Computed values

Formula & Functional & Remark & κ$_{AF}$(300 K) [W/(m K)] & Coefficient of thermal diffusivity at 300 K [mm²/s] \\
\hline
C-Si-N glass (36 at.% Si and 24 at.% N, balance C, density 2.122 g/cm³) & r2SCAN+rVV10 & a learned potential made the glass; this method failed its lab check; its conductivities tend to be low & 0.923 & 0.549 \\